amorphous In-Ga oxide (In:Ga = 3:1), O atom (bonded to 2 In and 2 Ga; 3.24 Å from the defect) at an O vacancy holding one H (charge +1; as H on metal; the missing O was bonded to 3 In and 1 Ga; nearest metals In at 2.1 Å, Ga at 2.2 Å, In at 2.2 Å, In at 2.5 Å and In at 3.4 Å) by LAK on r²SCAN geometries (remark: such values missed their lab check; a learned potential made the glass) -> oxygen-17 quadrupolar coupling C_Q 0.94 MHz
amorphous Ga-Zn oxide (Ga:Zn = 5:1), O atom (bonded to 2 Ga and 1 Zn at 1.82 to 2.09 Å), defect-free, quenched sample 6 by LAK on r²SCAN geometries (remark: such values missed their lab check; a learned potential made the glass) -> oxygen-17 quadrupolar coupling C_Q 5.41 MHz
low-density a-InGaZnO4 (ρ = 4.75 g/cm³), O atom (bonded to 1 In and 2 Zn; 3.38 Å from the defect) at an O vacancy (charge +2; the missing O was bonded to 1 In and 3 Zn; nearest metals Zn at 2.0 Å, Zn at 2.5 Å, In at 2.5 Å, Zn at 2.9 Å and Zn at 3.2 Å) by LAK on r²SCAN geometries (remark: such values missed their lab check; a learned potential made the glass) -> oxygen-17 quadrupolar coupling C_Q 4.80 MHz
amorphous In-Ga-Zn-O (In:Ga:Zn = 1:4:1), O atom (bonded to 1 In and 2 Ga at 1.84 to 2.23 Å), defect-free, quenched sample 4 by LAK on r²SCAN geometries (remark: such values missed their lab check; a learned potential made the glass) -> oxygen-17 quadrupolar coupling C_Q 4.80 MHz
amorphous ternary oxide containing indium and zinc in a mole ratio of 1 to 3, O atom (bonded to 1 In and 3 Zn; to 1 In and 4 Zn without the defect; 2.57 Å from the defect) at an O vacancy (charge +2; the missing O was bonded to 1 In and 4 Zn; nearest metals Zn at 2.0 Å, Zn at 2.1 Å, Zn at 2.3 Å, In at 2.4 Å and Zn at 3.0 Å) by LAK on r²SCAN geometries (remark: such values missed their lab check; a learned potential made the glass; includes a lasting rearrangement of the glass) -> oxygen-17 quadrupolar coupling C_Q -2.64 MHz
amorphous In-Ga-Zn-O (In:Ga:Zn = 4:2:3), O atom (bonded to 1 In, 1 Ga and 1 Zn; 3.11 Å from the defect) at an O vacancy holding one H (charge -1; as H on metal; the missing O was bonded to 1 In, 1 Ga and 1 Zn; nearest metals Ga at 1.8 Å, Zn at 2.5 Å, In at 2.6 Å, Zn at 3.0 Å and In at 3.5 Å) by DFT (r2SCAN) (remark: such values missed their lab check; a learned potential made the glass; it may ionize in a larger cell; metals trap two of the electrons, and in HSE06 such forms are almost never as stable as charge +1) -> oxygen-17 quadrupolar coupling C_Q 4.34 MHz, electric-field-gradient (EFG) asymmetry η 0.53
amorphous In-Ga-Zn-O (In:Ga:Zn = 1:2:1), O atom (bonded to 1 In, 2 Ga and 1 Zn; 3.31 Å from the defect) at an O vacancy (charge +2; the missing O was bonded to 1 In, 2 Ga and 1 Zn; nearest metals In at 2.2 Å, Ga at 2.3 Å, Ga at 2.3 Å, Zn at 2.4 Å and Ga at 3.2 Å) by DFT (r2SCAN) (remark: such values missed their lab check; a learned potential made the glass; includes a lasting rearrangement of the glass) -> oxygen-17 quadrupolar coupling C_Q 2.89 MHz, electric-field-gradient (EFG) asymmetry η 0.49
amorphous In-Ga-Zn oxide (In:Ga:Zn = 2:1:3), O atom (bonded to 1 In and 3 Zn at 1.94 to 2.19 Å), defect-free, quenched sample 3 by LAK on r²SCAN geometries (remark: such values missed their lab check; a learned potential made the glass) -> oxygen-17 quadrupolar coupling C_Q 1.41 MHz
amorphous In-Zn oxide (In:Zn = 2:1), O atom (bonded to 3 In and 1 Zn; 3.61 Å from the defect) at an O vacancy with one H 2.5 Å away (charge -1; as H on metal; the missing O was bonded to 4 In; the metals nearest to the vacant site are In at 1.6 Å, In at 1.9 Å, In at 2.4 Å, In at 2.6 Å and Zn at 3.6 Å) by LAK on r²SCAN geometries (remark: such values missed their lab check; a learned potential made the glass; it may ionize in a larger cell; metals trap two of the electrons, and in HSE06 such forms are almost never as stable as charge +1) -> oxygen-17 quadrupolar coupling C_Q -2.76 MHz
amorphous In-Ga-Zn oxide (In:Ga:Zn = 2:3:1), O atom (bonded to 1 In, 1 Ga and 2 Zn at 1.89 to 2.38 Å), defect-free, quenched sample 5 by LAK on r²SCAN geometries (remark: such values missed their lab check; a learned potential made the glass) -> oxygen-17 quadrupolar coupling C_Q 2.42 MHz
amorphous ternary oxide containing indium and zinc in a mole ratio of 1 to 2, O atom (bonded to 2 In and 2 Zn; 3.00 Å from the defect) at interstitial H (charge -1; as H on metal; nearest metals Zn at 1.8 Å, In at 2.0 Å, Zn at 2.8 Å, Zn at 3.0 Å and In at 3.0 Å) by LAK on r²SCAN geometries (remark: such values missed their lab check; a learned potential made the glass; usually not the lowest form at this charge) -> oxygen-17 quadrupolar coupling C_Q 2.60 MHz
amorphous In-Ga-Zn-O (In:Ga:Zn = 1:3:6), O atom (neighbours Zn at 1.91 Å (which has 4 O), Zn at 1.94 Å (4 O), In at 2.14 Å (5 O), In at 2.37 Å (4 O); 3.3 Å from the defect) at an O vacancy holding one H (charge -1; as H on metal; the missing O was bonded to 3 In and 1 Zn; nearest metals In at 2.1 Å, Zn at 2.3 Å, In at 2.4 Å, In at 2.4 Å and In at 3.1 Å) by HSE06 on r²SCAN geometries (remark: such values missed their lab check; a learned potential made the glass; it may ionize in a larger cell; metals trap two of the electrons, and in HSE06 such forms are almost never as stable as charge +1) -> oxygen-17 quadrupolar coupling C_Q 1.58 MHz, electric-field-gradient (EFG) asymmetry η 0.86
amorphous In-Ga oxide (In:Ga = 2:1), O atom (bonded to 2 In and 1 Ga at 1.85 to 2.15 Å), defect-free, quenched sample 5 by LAK on r²SCAN geometries (remark: such values missed their lab check; a learned potential made the glass) -> oxygen-17 quadrupolar coupling C_Q 5.49 MHz
amorphous In-Ga-Zn oxide (In:Ga:Zn = 3:2:1), O atom (bonded to 3 In and 1 Ga at 1.97 to 2.15 Å), defect-free, quenched sample 3 by r²SCAN with semicore states (remark: such values missed their lab check; a learned potential made the glass; the sign means little, as η is near 1) -> oxygen-17 quadrupolar coupling C_Q 0.74 MHz
amorphous ternary oxide containing gallium and zinc in a mole ratio of 1 to 5, O atom (bonded to 1 Ga and 2 Zn; 2.98 Å from the defect) at interstitial H (charge -1; as a hydroxyl; nearest metals Ga at 2.2 Å, Ga at 2.5 Å, Zn at 2.6 Å, Zn at 2.6 Å and Zn at 2.9 Å) by LAK on r²SCAN geometries (remark: such values missed their lab check; a learned potential made the glass; it may ionize in a larger cell; metals trap two of the electrons, and in HSE06 such forms are almost never as stable as charge +1) -> oxygen-17 quadrupolar coupling C_Q 4.96 MHz
amorphous In-Ga-Zn-O (In:Ga:Zn = 3:1:1), O atom (bonded to 2 In and 1 Ga at 1.91 to 2.15 Å), defect-free, quenched sample 5 by LAK on r²SCAN geometries (remark: such values missed their lab check; a learned potential made the glass) -> oxygen-17 quadrupolar coupling C_Q 5.12 MHz
Ga2O3 (amorphous), O atom (bonded to 3 Ga at 1.87 to 2.02 Å), defect-free, quenched sample 6 by r²SCAN with semicore states (remark: such values missed their lab check; a learned potential made the glass) -> oxygen-17 quadrupolar coupling C_Q 4.33 MHz
amorphous In-Ga-Zn-O (In:Ga:Zn = 1:1:2), O atom (bonded to 1 Ga and 3 Zn; 2.45 Å from the defect) at an O vacancy holding one H (charge +1; as H on metal; the missing O was bonded to 1 Ga and 3 Zn; nearest metals Zn at 1.8 Å, Zn at 1.8 Å, Zn at 2.2 Å, Ga at 2.7 Å and Zn at 3.3 Å) by LAK on r²SCAN geometries (remark: such values missed their lab check; a learned potential made the glass) -> oxygen-17 quadrupolar coupling C_Q -1.73 MHz
amorphous In-Ga-Zn oxide (In:Ga:Zn = 10:1:1), O atom (bonded to 2 In and 2 Zn at 2.01 to 2.19 Å), defect-free, quenched sample 5 by r²SCAN with semicore states (remark: such values missed their lab check; a learned potential made the glass) -> oxygen-17 quadrupolar coupling C_Q -3.28 MHz
amorphous ternary oxide containing indium and gallium in a mole ratio of 1 to 5, O atom (bonded to 1 In and 2 Ga at 1.81 to 2.08 Å), defect-free, quenched sample 7 by r²SCAN with semicore states (remark: such values missed their lab check; a learned potential made the glass) -> oxygen-17 quadrupolar coupling C_Q 5.69 MHz
amorphous ternary oxide containing indium and zinc in a mole ratio of 5 to 1, O atom (bonded to 1 In and 3 Zn; 3.13 Å from the defect) at an O vacancy holding two H (charge +2; as one H on metal and a hydroxyl; the missing O was bonded to 2 In and 1 Zn; nearest metals Zn at 1.9 Å, In at 2.3 Å, In at 2.5 Å, Zn at 2.7 Å and In at 3.4 Å) by LAK on r²SCAN geometries (remark: such values missed their lab check; a learned potential made the glass) -> oxygen-17 quadrupolar coupling C_Q 0.39 MHz
amorphous ternary oxide containing indium and gallium in a mole ratio of 1 to 2, O atom (bonded to 1 In and 2 Ga; 2.32 Å from the defect) at interstitial H (charge -1; as a hydroxyl; nearest metals Ga at 2.5 Å, Ga at 2.6 Å, In at 2.9 Å, In at 3.1 Å and Ga at 3.3 Å) by DFT (r2SCAN) (remark: such values missed their lab check; a learned potential made the glass; it may ionize in a larger cell; metals trap two of the electrons, and in HSE06 such forms are almost never as stable as charge +1) -> oxygen-17 quadrupolar coupling C_Q 6.40 MHz, electric-field-gradient (EFG) asymmetry η 0.40
amorphous Ga-Zn oxide (Ga:Zn = 2:1), O atom (bonded to 2 Ga and 1 Zn; 1.69 Å from the defect) at an O vacancy (charge +2; the missing O was bonded to 2 Ga and 1 Zn; nearest metals Ga at 2.0 Å, Ga at 2.4 Å, Zn at 2.9 Å, Ga at 3.0 Å and Zn at 3.7 Å) by HSE06 on r²SCAN geometries (remark: such values missed their lab check; a learned potential made the glass; includes a lasting rearrangement of the glass) -> oxygen-17 quadrupolar coupling C_Q -6.60 MHz
amorphous ternary oxide containing indium and gallium in a mole ratio of 1 to 1, O atom (bonded to 1 In and 2 Ga; 3.28 Å from the defect) at an O vacancy with one H 3.3 Å away (charge -1; as H on metal; the missing O was bonded to 1 In and 2 Ga; the metals nearest to the vacant site are In at 1.5 Å, Ga at 1.7 Å, Ga at 2.7 Å, Ga at 3.5 Å and In at 3.7 Å) by HSE06 on r²SCAN geometries (remark: such values missed their lab check; a learned potential made the glass; metals trap two of the electrons, and in HSE06 such forms are almost never as stable as charge +1) -> oxygen-17 quadrupolar coupling C_Q 5.37 MHz